Relaxed structures from a DFT study of an O vacancy near the interface of orthorhombic HfO2(100) on amorphous Al2O3

They can include metastable forms and reference structures, such as a clean host or a free molecule. Learned potentials proposed many of the starting structures, and made any amorphous part.

A periodic cell (Al54Hf50O180, charge +2), relaxed in r2SCAN:
284
Lattice="11.2608 0 0 0.0512 11.2991 0 0 0 24.4026" pbc="T T T"
O 6.184 1.563 0.129
O 7.086 3.946 0.073
O 7.468 8.69 0.119
O 4.519 10.693 0.119
O 1.407 3.401 0.187
O 8.591 6.122 0.166
O 3.624 8.133 0.159
O 4.659 4.452 0.259
O 10.034 10.075 0.335
O 8.914 2.187 0.48
O 11.094 6.476 0.518
O 1.848 10.968 0.51
Hf 6.412 11.038 0.953
Hf 1.904 1.662 1.15
Hf 8.826 4.271 1.14
Hf 4.137 6.348 1.069
Hf 11.051 8.354 1.183
Hf 1.069 5.079 1.42
Hf 5.531 3.024 1.482
Hf 7.519 7.221 1.511
Hf 3.248 9.698 1.492
Hf 9.836 0.643 1.554
O 3.77 1.803 1.835
O 8.155 10.904 1.972
O 10.596 4.034 2.069
O 1.526 8.563 2.055
O 5.894 6.189 2.246
O 9.432 7.932 2.401
O 0.43 1.17 2.502
O 2.799 5.647 2.531
O 5.091 10.195 2.492
O 7.301 3.43 2.579
O 6.056 1.219 2.712
O 1.631 3.406 2.781
O 8.339 5.676 2.789
O 3.844 7.99 2.756
O 10.557 10.257 2.822
O 0.396 6.358 3.138
O 7.093 8.529 3.135
O 2.649 10.906 3.143
O 9.368 1.771 3.231
O 4.88 3.944 3.248
Hf 4.333 0.672 3.717
Hf 8.783 9.663 3.688
Hf 11.099 2.928 3.769
Hf 2.099 7.433 3.78
Hf 6.575 5.145 3.857
Hf 7.527 1.874 4.085
Hf 3.059 4.111 4.111
Hf 9.844 6.388 4.068
Hf 5.31 8.657 4.095
Hf 0.801 10.901 4.093
O 3.153 2.043 4.632
O 0.938 8.858 4.64
O 7.679 11.096 4.63
O 9.936 4.347 4.666
O 5.431 6.608 4.723
O 0.138 1.34 5.133
O 2.405 5.864 5.14
O 9.173 8.127 5.076
O 4.663 10.411 5.127
O 6.896 3.585 5.212
O 5.765 1.352 5.365
O 1.279 3.598 5.379
O 8.048 5.865 5.384
O 3.54 8.14 5.381
O 10.312 10.387 5.394
O 11.059 6.6 5.825
O 6.561 8.871 5.843
O 8.78 2.08 5.851
O 4.291 4.327 5.879
O 2.053 11.098 5.857
Hf 1.934 1.849 6.375
Hf 8.695 4.131 6.397
Hf 4.204 6.397 6.397
Hf 10.96 8.657 6.367
Hf 6.47 10.918 6.375
Hf 9.941 0.669 6.704
Hf 5.469 2.921 6.745
Hf 0.968 5.191 6.706
Hf 7.718 7.452 6.713
Hf 3.243 9.718 6.729
O 3.751 1.768 7.296
O 10.515 4.05 7.299
O 6.03 6.291 7.296
O 1.528 8.569 7.269
O 8.281 10.819 7.282
O 0.46 1.192 7.745
O 2.735 5.706 7.738
O 9.49 7.994 7.729
O 7.242 3.478 7.813
O 5.034 10.239 7.804
O 6.113 1.213 8.02
O 1.611 3.442 7.986
O 8.393 5.719 8.004
O 3.887 7.986 8.005
O 10.64 10.232 7.99
O 9.358 1.803 8.49
O 4.895 4.024 8.53
O 0.389 6.317 8.472
O 7.143 8.548 8.505
O 2.688 10.814 8.517
Hf 4.337 0.683 9.029
Hf 11.053 2.932 8.987
Hf 6.578 5.217 9.027
Hf 2.103 7.451 8.984
Hf 8.842 9.753 9.008
Hf 3.061 4.1 9.314
Hf 9.836 6.426 9.321
Hf 0.829 10.897 9.303
Hf 7.543 1.952 9.393
Hf 5.332 8.671 9.38
O 3.152 2.066 9.924
O 5.334 6.6 9.876
O 0.936 8.855 9.873
O 7.698 11.197 9.932
O 9.982 4.4 9.99
O 0.152 1.319 10.328
O 2.424 5.829 10.283
O 9.218 8.155 10.334
O 6.889 3.67 10.458
O 4.712 10.436 10.505
O 1.255 3.575 10.568
O 8.018 5.922 10.585
O 10.311 10.433 10.583
O 5.703 1.436 10.68
O 3.508 8.182 10.681
O 8.798 2.174 11.137
O 6.608 8.948 11.112
O 11.052 6.648 11.203
O 2.079 11.079 11.199
O 4.237 4.332 11.29
Hf 1.853 1.81 11.571
Hf 4.084 6.399 11.603
Hf 11.008 8.729 11.577
Hf 8.638 4.25 11.667
Hf 6.518 10.98 11.657
Hf 0.868 5.08 11.841
Hf 7.775 7.508 11.883
Hf 9.95 0.72 11.985
Hf 5.391 2.904 12.135
Hf 3.341 9.759 12.055
O 5.926 6.663 12.403
O 8.395 10.746 12.513
O 1.505 8.747 12.618
O 3.553 1.82 12.715
O 10.456 4.179 12.669
O 2.288 6.054 12.826
O 0.343 1.454 12.927
O 9.524 8.205 12.938
O 6.489 1.243 13.145
O 7.086 3.737 13.089
O 8.514 5.883 13.222
O 1.519 3.531 13.32
O 5.3 10.27 13.349
O 10.815 10.287 13.259
O 3.959 7.831 13.404
O 9.348 1.929 13.723
Al 10.924 2.9 13.835
O 7.402 8.111 13.92
Al 9.089 9.864 13.901
Al 5.719 7.487 14.027
O 2.82 10.413 13.952
Al 2.928 2.796 14.082
Al 1.143 9.784 14.106
Al 7.718 2.412 14.179
O 4.445 3.64 14.17
Al 2.526 7.066 14.223
Al 9 7.411 14.491
Al 7.609 5.225 14.611
Al 6.283 0.176 14.65
O 5.957 5.845 14.844
Al 4.232 9.847 14.962
O 7.846 10.522 15.089
O 1.541 8.195 15.178
Al 4.541 4.942 15.301
O 9.839 8.855 15.333
O 8.125 3.765 15.377
O 3.044 5.878 15.446
O 6.865 1.631 15.479
O 5.252 8.381 15.493
O 2.129 2.223 15.596
O 10.808 3.483 15.616
O 0.713 10.768 15.605
O 8.647 6.296 15.761
O 5.026 11.208 15.814
Al 1.722 0.626 16.39
Al 10.878 9.698 16.506
O 3.165 9.832 16.472
Al 0.939 3.173 16.62
Al 9.275 3.7 16.688
Al 8.16 10.138 16.807
Al 2.179 8.481 16.872
O 4.412 4.569 17.023
Al 6.077 7.974 17.022
Al 7.297 1.784 17.131
O 7.802 8.457 17.241
O 9.052 2.06 17.347
O 1.272 4.74 17.425
Al 2.962 5.524 17.435
O 9.763 10.709 17.351
O 0.529 1.639 17.514
O 6.53 6.289 17.508
Al 4.356 10.839 17.477
Al 8.491 6.657 17.609
O 7.198 0.089 17.689
O 0.696 9 17.712
O 2.759 0.568 17.794
O 3.034 7.252 17.75
O 6.497 3.05 17.908
O 5.287 9.268 17.903
Al 5.916 4.651 17.967
O 8.98 4.87 17.987
O 10.302 6.979 18.181
Al 10.091 0.939 18.381
Al 0.252 5.722 18.62
O 4.99 0.199 19.012
Al 1.597 1.066 19.088
Al 11.256 8.224 19.196
O 3.121 5.294 19.309
Al 6.88 0.044 19.419
O 0.197 11.296 19.447
O 1.197 6.948 19.504
Al 5.05 9.091 19.606
O 1.669 2.795 19.706
O 5.776 4.783 19.717
O 7.962 6.673 19.693
Al 3.074 7.134 19.736
O 10.143 2.171 19.762
O 3.27 9.072 19.8
O 8.789 0.158 19.875
O 10.828 4.713 19.863
O 5 7.359 19.851
Al 9.01 5.049 19.99
O 9.775 8.787 20.079
Al 3.053 3.837 20.249
O 4.384 2.716 20.349
Al 6.29 6.311 20.322
O 6.435 9.924 20.336
O 2.603 0.436 20.446
Al 4.339 0.976 20.43
O 6.793 1.529 20.377
O 8.042 3.658 20.372
Al 0.095 3.167 20.45
Al 6.226 3.255 20.539
Al 8.573 1.947 20.616
Al 10.248 10.485 20.565
Al 2.245 10.054 20.789
O 0.762 9.108 20.866
Al 8.85 7.62 21.115
O 9.267 5.947 21.595
O 3.019 7.155 21.787
O 4.921 0.232 21.936
O 2.5 4.284 21.92
O 7.716 8.649 22.024
O 0.25 2.723 22.14
O 6.396 6.174 22.067
Al 6.296 10.239 22.084
O 6.169 3.422 22.329
Al 0.266 8.156 22.339
O 10.304 10.581 22.322
O 8.728 2.028 22.391
O 0.465 6.396 22.396
O 2.831 10.004 22.447
O 5.294 8.82 22.529
Al 2.105 5.894 22.63
Al 3.624 8.462 22.845
Al 1.817 2.98 22.933
O 9.837 7.998 22.875
Al 6.578 7.709 23.092
Al 3.636 0.117 23.169
Al 10.033 6.01 23.29
O 7.404 10.847 23.349
O 2.749 1.595 23.389
Al 7.302 2.441 23.429
Al 10.154 2.474 23.409
Al 6.009 4.921 23.401
Al 8.8 9.558 23.373
O 10.02 4.228 23.781
O 0.823 8.946 23.778
Al 0.254 10.685 23.773
O 11.117 1.125 24.244
O 5.888 6.639 24.317
O 2.413 5.825 24.353

A periodic cell (Al54Hf50O180, charge +1, net moment 1 μB), relaxed in r2SCAN:
284
Lattice="11.2608 0 0 0.0512 11.2991 0 0 0 24.4026" pbc="T T T"
O 6.156 1.6 0.098
O 7.076 3.97 0.063
O 3.604 8.167 0.111
O 7.498 8.672 0.089
O 4.492 10.736 0.091
O 1.375 3.416 0.173
O 4.656 4.482 0.234
O 8.585 6.11 0.151
O 10.048 10.058 0.348
O 8.916 2.183 0.484
O 11.08 6.476 0.514
O 1.815 10.968 0.527
Hf 6.389 11.08 0.954
Hf 1.894 1.673 1.137
Hf 8.82 4.254 1.146
Hf 4.125 6.383 1.058
Hf 11.055 8.347 1.217
Hf 1.06 5.079 1.425
Hf 9.83 0.627 1.542
Hf 5.507 3.046 1.465
Hf 7.517 7.205 1.495
Hf 3.241 9.707 1.466
O 3.759 1.805 1.818
O 8.144 10.893 1.956
O 10.594 4.027 2.069
O 1.54 8.556 2.064
O 5.901 6.147 2.213
O 9.42 7.908 2.392
O 0.423 1.147 2.482
O 2.802 5.627 2.522
O 5.086 10.182 2.46
O 7.294 3.407 2.555
O 6.044 1.206 2.681
O 3.856 7.966 2.716
O 1.625 3.383 2.766
O 8.336 5.654 2.77
O 10.552 10.224 2.819
O 0.395 6.357 3.117
O 7.083 8.51 3.11
O 2.652 10.883 3.139
O 9.365 1.75 3.216
O 4.873 3.921 3.238
Hf 4.334 0.638 3.714
Hf 8.781 9.626 3.683
Hf 11.105 2.883 3.765
Hf 6.574 5.112 3.846
Hf 2.116 7.4 3.774
Hf 7.524 1.836 4.069
Hf 3.057 4.069 4.109
Hf 9.845 6.341 4.061
Hf 5.31 8.619 4.083
Hf 0.806 10.851 4.09
O 3.155 2.001 4.624
O 0.937 8.808 4.637
O 7.681 11.058 4.615
O 9.947 4.304 4.653
O 5.417 6.571 4.693
O 0.139 1.284 5.11
O 2.394 5.814 5.121
O 9.171 8.077 5.056
O 4.662 10.361 5.106
O 6.896 3.533 5.178
O 5.764 1.296 5.341
O 8.047 5.809 5.349
O 1.287 3.535 5.377
O 3.534 8.09 5.359
O 10.311 10.327 5.392
O 8.781 2.017 5.827
O 11.058 6.539 5.812
O 6.57 8.819 5.809
O 2.059 11.037 5.841
O 4.296 4.273 5.855
Hf 1.929 1.78 6.382
Hf 8.698 4.07 6.387
Hf 4.194 6.338 6.39
Hf 10.953 8.594 6.368
Hf 6.472 10.86 6.367
Hf 9.925 0.603 6.701
Hf 5.462 2.856 6.732
Hf 0.953 5.118 6.709
Hf 7.719 7.388 6.689
Hf 3.239 9.652 6.731
O 3.752 1.683 7.292
O 10.522 3.95 7.286
O 6.032 6.22 7.251
O 1.516 8.527 7.279
O 8.27 10.752 7.286
O 0.451 1.099 7.71
O 2.728 5.627 7.705
O 9.484 7.913 7.709
O 7.237 3.393 7.756
O 5.038 10.152 7.782
O 8.407 5.633 7.944
O 6.121 1.128 7.997
O 1.604 3.352 8.011
O 3.878 7.909 7.986
O 10.604 10.143 7.997
O 0.386 6.248 8.443
O 9.362 1.728 8.475
O 4.885 3.938 8.492
O 7.14 8.452 8.458
O 2.683 10.741 8.506
Hf 4.37 0.56 9.014
Hf 11.056 2.828 9.008
Hf 6.59 5.127 8.982
Hf 2.102 7.351 8.986
Hf 8.816 9.661 9.044
Hf 3.075 3.979 9.334
Hf 9.832 6.357 9.301
Hf 0.812 10.743 9.28
Hf 7.564 1.831 9.397
Hf 5.361 8.525 9.39
O 5.31 6.472 9.827
O 3.188 1.935 9.936
O 0.928 8.751 9.895
O 10.021 4.326 9.969
O 7.68 11.099 9.951
O 2.402 5.698 10.231
O 0.178 1.169 10.275
O 6.923 3.563 10.347
O 9.256 8.07 10.32
O 8.007 5.853 10.487
O 4.705 10.288 10.492
O 1.283 3.427 10.649
O 10.246 10.375 10.624
O 5.71 1.311 10.662
O 3.488 8.015 10.662
O 6.723 8.844 11.021
O 8.825 2.018 11.148
O 4.269 4.207 11.24
O 11.04 6.591 11.166
O 2.077 10.861 11.2
Hf 1.843 1.54 11.481
Hf 8.561 4.156 11.605
Hf 4.079 6.24 11.609
Hf 10.989 8.698 11.651
Hf 6.496 10.81 11.675
Hf 0.784 5.021 11.785
Hf 7.871 7.384 11.924
Hf 5.33 2.706 12.144
Hf 3.379 9.518 12.072
Hf 9.922 0.591 12.155
O 5.863 6.772 12.336
O 10.381 4.146 12.601
O 2.251 5.963 12.717
O 8.34 10.665 12.716
O 3.364 1.916 12.767
O 1.482 8.504 12.816
O 0.374 1.633 12.906
O 7.051 3.393 12.922
O 9.531 8.206 12.931
O 8.289 5.671 13.032
O 11.028 10.327 13.138
O 6.048 0.926 13.165
O 5.2 9.762 13.177
O 3.827 7.665 13.436
O 1.327 3.886 13.773
O 9.36 1.995 13.874
Al 10.874 2.996 13.854
Al 5.617 7.726 13.891
O 7.379 8.084 13.907
O 2.849 10.387 13.885
Al 2.221 7.155 14.035
Al 8.68 9.376 14.047
Al 2.868 2.959 14.07
O 4.404 3.782 14.105
Al 1.169 9.883 14.151
Al 7.873 2.793 14.332
Al 7.699 5.868 14.679
Al 6.42 0.328 14.775
O 5.906 6.051 14.821
Al 4.232 9.935 14.948
Al 4.47 5.126 15.201
O 7.772 10.469 15.229
O 2.691 5.713 15.323
O 1.488 8.293 15.303
O 6.986 1.823 15.446
O 8.087 4.213 15.364
O 5.236 8.498 15.472
O 10.792 3.81 15.578
Al 1.244 4.376 15.62
O 10.037 9.089 15.563
O 0.848 11.092 15.578
O 5.005 0.025 15.745
O 2.157 2.64 15.674
O 8.781 6.629 15.883
Al 10.384 7.349 15.905
Al 1.63 1.139 16.454
O 3.225 9.918 16.463
Al 9.319 4.027 16.627
Al 11.049 10.15 16.605
Al 2.234 8.622 16.925
Al 8.227 10.259 16.921
O 4.399 4.838 16.956
Al 6.054 8.153 16.987
Al 7.291 1.985 17.142
O 9.026 2.379 17.265
O 1.258 5.017 17.333
O 7.786 8.624 17.386
Al 4.327 11.005 17.424
O 6.527 6.465 17.487
O 9.789 10.959 17.464
Al 2.944 5.632 17.562
O 7.275 0.296 17.702
O 2.801 0.776 17.72
O 0.456 1.486 17.725
Al 8.358 6.846 17.731
O 10.418 7.181 17.816
O 3.081 7.358 17.755
O 0.78 9.26 17.786
O 6.412 3.212 17.865
Al 5.886 4.831 17.915
O 5.278 9.422 17.895
O 8.985 5.094 18.023
Al 10.053 1.286 18.211
Al 0.211 5.818 18.527
O 5.026 0.332 18.952
Al 1.661 1.14 19.118
Al 0.136 8.413 19.263
Al 6.861 0.122 19.412
O 3.131 5.389 19.367
O 1.168 6.997 19.419
Al 4.965 9.237 19.584
O 1.67 2.883 19.726
O 5.847 4.941 19.674
O 7.99 6.808 19.677
O 10.142 2.146 19.779
O 10.807 4.777 19.78
Al 3.053 7.256 19.794
O 3.186 9.197 19.807
O 4.973 7.5 19.862
O 0.534 11.176 19.912
O 8.722 0.183 20.002
Al 8.997 5.108 19.986
O 9.823 8.847 20.029
O 6.747 1.628 20.346
O 4.431 2.858 20.317
O 8.071 3.685 20.318
Al 3.043 3.901 20.269
Al 6.284 6.473 20.322
O 6.382 10.011 20.325
O 2.768 0.581 20.43
Al 4.458 1.107 20.418
Al 0.083 3.23 20.411
Al 6.239 3.385 20.491
Al 8.543 1.963 20.639
Al 10.211 10.572 20.61
Al 2.057 10.261 20.726
O 0.838 8.944 20.942
Al 8.9 7.697 21.142
O 9.257 5.98 21.569
O 3.003 7.193 21.786
O 4.98 0.329 21.947
O 2.515 4.308 21.947
O 7.715 8.718 21.995
O 0.216 2.775 22.108
O 6.408 6.256 22.053
Al 6.307 10.293 22.082
O 6.194 3.516 22.29
O 8.697 2.06 22.395
O 0.462 6.34 22.411
Al 0.294 8.1 22.383
O 2.767 10.116 22.396
O 10.273 10.558 22.359
O 5.273 8.891 22.524
Al 2.122 5.909 22.649
O 9.836 7.995 22.838
Al 3.574 8.567 22.8
Al 1.783 2.999 22.918
Al 3.646 0.177 23.113
Al 6.562 7.778 23.088
Al 10.019 5.996 23.294
O 2.725 1.625 23.391
Al 7.265 2.489 23.408
Al 10.141 2.477 23.407
Al 6.017 4.982 23.399
Al 8.811 9.585 23.38
O 7.406 10.866 23.375
O 9.995 4.224 23.771
O 0.828 8.92 23.806
Al 0.273 10.668 23.785
O 11.107 1.121 24.212
O 5.873 6.682 24.302
O 2.408 5.848 24.368

A periodic cell (Al54Hf50O180, charge +1, net moment 1 μB), relaxed in r2SCAN:
284
Lattice="11.2608 0 0 0.0512 11.2991 0 0 0 24.4026" pbc="T T T"
O 6.176 1.596 0.101
O 7.088 3.967 0.055
O 3.612 8.171 0.112
O 7.468 8.71 0.125
O 4.499 10.741 0.093
O 1.394 3.421 0.184
O 4.668 4.482 0.238
O 8.588 6.123 0.159
O 10.052 10.075 0.358
O 8.938 2.19 0.49
O 11.088 6.48 0.531
O 1.824 10.971 0.537
Hf 6.409 11.062 0.942
Hf 1.904 1.675 1.14
Hf 8.829 4.261 1.141
Hf 4.131 6.384 1.057
Hf 11.06 8.357 1.21
Hf 1.068 5.083 1.426
Hf 9.842 0.637 1.547
Hf 5.521 3.04 1.463
Hf 7.518 7.212 1.501
Hf 3.25 9.708 1.465
O 3.769 1.806 1.828
O 8.155 10.904 1.97
O 10.6 4.03 2.076
O 1.544 8.553 2.067
O 5.906 6.154 2.226
O 9.432 7.913 2.402
O 0.435 1.151 2.494
O 2.811 5.63 2.526
O 5.097 10.18 2.462
O 7.303 3.41 2.557
O 6.055 1.206 2.686
O 3.863 7.968 2.72
O 1.634 3.387 2.774
O 8.344 5.658 2.778
O 10.566 10.227 2.825
O 0.406 6.348 3.139
O 7.097 8.511 3.127
O 2.662 10.88 3.147
O 9.376 1.754 3.228
O 4.885 3.921 3.241
Hf 4.345 0.641 3.71
Hf 8.795 9.63 3.686
Hf 11.114 2.89 3.768
Hf 6.583 5.113 3.847
Hf 2.123 7.402 3.775
Hf 7.532 1.837 4.068
Hf 3.067 4.073 4.109
Hf 9.852 6.346 4.066
Hf 5.319 8.621 4.082
Hf 0.816 10.857 4.093
O 3.163 2.003 4.629
O 0.947 8.812 4.649
O 7.693 11.06 4.625
O 9.957 4.309 4.665
O 5.426 6.571 4.7
O 0.149 1.289 5.122
O 2.405 5.817 5.128
O 9.182 8.082 5.075
O 4.674 10.363 5.11
O 6.908 3.535 5.185
O 5.773 1.299 5.345
O 1.297 3.54 5.385
O 8.056 5.813 5.36
O 3.542 8.092 5.362
O 10.32 10.333 5.396
O 8.788 2.02 5.838
O 11.062 6.544 5.829
O 6.578 8.818 5.822
O 2.067 11.041 5.849
O 4.306 4.275 5.862
Hf 1.942 1.785 6.382
Hf 8.708 4.074 6.391
Hf 4.207 6.34 6.389
Hf 10.963 8.6 6.372
Hf 6.485 10.861 6.365
Hf 9.938 0.61 6.703
Hf 5.475 2.859 6.732
Hf 0.96 5.123 6.712
Hf 7.734 7.392 6.698
Hf 3.25 9.654 6.727
O 3.764 1.688 7.294
O 10.531 3.95 7.296
O 6.046 6.224 7.258
O 1.525 8.528 7.291
O 8.283 10.754 7.295
O 0.465 1.105 7.726
O 2.736 5.632 7.711
O 9.502 7.92 7.747
O 7.25 3.396 7.77
O 5.049 10.154 7.782
O 6.133 1.131 8
O 1.613 3.358 8.018
O 8.422 5.638 7.961
O 3.889 7.909 7.982
O 10.621 10.148 7.993
O 9.374 1.73 8.486
O 4.897 3.943 8.497
O 0.392 6.246 8.461
O 7.16 8.454 8.469
O 2.696 10.743 8.505
Hf 4.38 0.565 9.01
Hf 11.064 2.839 9.013
Hf 6.599 5.131 8.987
Hf 2.118 7.351 8.984
Hf 8.828 9.67 9.042
Hf 3.086 3.989 9.332
Hf 9.841 6.367 9.325
Hf 0.825 10.763 9.273
Hf 7.571 1.838 9.4
Hf 5.369 8.533 9.382
O 5.322 6.476 9.827
O 3.198 1.945 9.928
O 0.941 8.757 9.912
O 10.027 4.335 9.981
O 7.69 11.106 9.951
O 2.418 5.705 10.234
O 0.18 1.178 10.298
O 6.927 3.567 10.37
O 9.259 8.09 10.401
O 8.013 5.857 10.508
O 4.72 10.295 10.48
O 10.269 10.375 10.592
O 5.716 1.316 10.668
O 1.294 3.436 10.658
O 3.505 8.023 10.655
O 6.718 8.841 11.014
O 8.838 2.035 11.149
O 4.286 4.213 11.245
O 11.054 6.593 11.18
O 2.099 10.879 11.184
Hf 1.878 1.553 11.482
Hf 8.576 4.159 11.618
Hf 4.091 6.247 11.604
Hf 11.02 8.707 11.625
Hf 6.494 10.811 11.67
Hf 0.801 5.02 11.811
Hf 7.855 7.39 11.938
Hf 9.977 0.612 12.109
Hf 5.359 2.726 12.145
Hf 3.387 9.528 12.07
O 5.889 6.764 12.334
O 10.391 4.138 12.622
O 8.397 10.646 12.648
O 2.29 5.948 12.711
O 3.401 1.908 12.765
O 1.507 8.5 12.781
O 0.405 1.627 12.906
O 7.081 3.409 12.949
O 8.302 5.692 13.07
O 9.655 8.079 13.122
O 11.066 10.321 13.074
O 6.108 0.942 13.162
O 5.183 9.802 13.158
O 3.848 7.662 13.434
O 1.357 3.864 13.775
O 7.367 8.234 13.803
O 9.389 1.952 13.867
Al 10.9 2.977 13.866
Al 5.64 7.729 13.888
O 2.852 10.391 13.884
Al 2.224 7.143 14.027
Al 8.637 9.508 14.035
Al 2.893 2.927 14.09
O 4.426 3.763 14.123
Al 1.181 9.885 14.147
Al 7.896 2.725 14.331
Al 7.691 5.718 14.725
Al 6.356 0.362 14.797
O 5.93 6.039 14.799
Al 10.152 7.407 14.774
Al 4.215 9.911 14.965
Al 4.476 5.125 15.203
O 7.73 10.536 15.218
O 2.7 5.693 15.312
O 1.506 8.3 15.262
O 8.137 4.127 15.391
O 9.998 9.118 15.384
O 6.95 1.841 15.466
O 5.274 8.498 15.463
O 10.826 3.777 15.58
Al 1.277 4.338 15.641
O 0.823 11.04 15.584
O 4.95 0.032 15.747
O 2.156 2.594 15.682
O 8.876 6.629 15.724
Al 1.589 1.092 16.473
O 3.221 9.875 16.48
Al 11.004 10.028 16.558
Al 9.378 3.947 16.663
Al 2.194 8.589 16.923
Al 8.196 10.277 16.906
O 4.434 4.866 16.958
Al 6.107 8.129 16.981
Al 7.298 1.992 17.158
O 9.04 2.313 17.303
O 1.253 5.054 17.323
O 7.839 8.615 17.31
O 6.636 6.444 17.417
O 9.78 10.898 17.413
Al 4.306 10.977 17.438
Al 2.959 5.633 17.576
O 7.244 0.295 17.693
O 2.782 0.747 17.729
O 0.426 1.46 17.744
Al 8.542 6.873 17.652
O 3.105 7.356 17.735
O 0.729 9.189 17.769
O 6.418 3.212 17.892
Al 5.941 4.853 17.907
O 5.326 9.413 17.881
O 9.002 5.069 17.971
O 10.323 7.151 18.202
Al 10.03 1.182 18.295
Al 0.23 5.838 18.58
O 5.015 0.294 18.976
Al 1.646 1.145 19.124
Al 0.049 8.341 19.258
Al 6.872 0.134 19.408
O 3.154 5.384 19.366
O 1.234 7.013 19.441
Al 4.996 9.252 19.575
O 1.689 2.892 19.725
O 5.843 4.953 19.665
O 7.972 6.808 19.698
O 10.175 2.179 19.799
O 10.823 4.782 19.81
Al 3.067 7.271 19.785
O 3.212 9.214 19.804
O 8.8 0.238 19.89
O 4.991 7.511 19.851
O 0.53 11.188 19.909
Al 9.015 5.153 19.965
O 9.786 8.9 20.101
O 6.79 1.633 20.34
O 4.447 2.847 20.311
O 8.082 3.724 20.306
Al 3.065 3.902 20.269
Al 6.291 6.474 20.328
O 6.433 10.014 20.324
O 2.752 0.586 20.443
Al 4.437 1.099 20.422
Al 0.11 3.249 20.428
Al 6.253 3.391 20.465
Al 8.575 2.015 20.624
Al 10.232 10.58 20.626
Al 2.052 10.251 20.713
O 0.818 8.952 20.939
Al 8.876 7.706 21.135
O 9.267 6.002 21.578
O 3.019 7.2 21.789
O 4.988 0.326 21.942
O 2.535 4.315 21.949
O 7.71 8.716 22.03
O 0.241 2.785 22.126
O 6.386 6.261 22.065
Al 6.319 10.29 22.08
O 6.201 3.517 22.276
O 8.713 2.075 22.389
O 0.469 6.356 22.426
Al 0.286 8.114 22.383
O 2.764 10.12 22.394
O 10.268 10.59 22.375
O 5.272 8.902 22.526
Al 2.13 5.92 22.644
Al 3.573 8.573 22.797
Al 1.808 3.009 22.927
O 9.836 8.009 22.879
Al 3.652 0.175 23.109
Al 6.551 7.784 23.101
Al 10.022 6.013 23.293
O 2.744 1.63 23.404
Al 7.266 2.489 23.388
Al 10.157 2.488 23.408
Al 6.023 4.98 23.392
Al 8.817 9.591 23.388
O 7.418 10.88 23.368
O 10.006 4.238 23.777
O 0.832 8.934 23.808
Al 0.278 10.681 23.787
O 11.127 1.133 24.224
O 5.887 6.685 24.32
O 2.416 5.851 24.368
